βII-lithium zinc orthosilicate by evGW0 from PBE -> minimum direct band gap (evGW0) 7.33 eV
orthorhombic MoCoNi₃B₅ (space group No. 38), spin-unpolarized by r2SCAN -> K0 281 GPa
tetragonal Cd₅I₈Br₂ (space group No. 82) by PBE -> mass density 2.92 g/cc, signed distance to the hull of all other phases (positive above) 4 meV/atom, cohesive energy Ec 1.80 eV/atom
cubic palladium triphosphide (space group No. 204), compare: mixture by LDA against the same mixture -> LDA decomposition energy (compound minus competing-phase mixture) 17 meV/atom
monoclinic CsCo₂ClF₅ (space group No. 9) by a learned potential, on a structure that the potential relaxed and DFT didn't -> volume after relaxation with a machine-learning interatomic potential instead of DFT 16.95 Å³/atom, formation energy from a machine-learning potential on its own relaxed structure without DFT relaxation -2.228 eV/atom, ΔE_MLIP vs. competing phases (MLIP-relaxed, not DFT-relaxed) 58 meV/atom
orthorhombic plumbous oxide (space group No. 36) by HSE06+D3 -> ΔHf -1.0 eV/atom [observed: PbO (litharge, P4/nmm): formation enthalpy -219 kJ/mol (298 K)]
Cr5GaSi2 (space group I4/mcm) by r2SCAN (remark: the magnetic order is undecided) -> net magnetization 0.2 μB/atom
KY2MnO5 (space group Immm) by r2SCAN+U -> ΔHf -3.0 eV/atom
rhombohedral HfTi₄P₅ (space group No. 166) by r2SCAN -> K0 145 GPa
orthorhombic KNd₂CuS₄ (space group No. 63) by r2SCANh (remark: 4f moments left out) -> net magnetization 0.0 μB/atom
antiperovskite Mg₃SbN by r2SCAN -> K0 86 GPa
rhombohedral W₃N₅H₃ (space group No. 160) by r2SCAN -> atomic volume 9 Å³/atom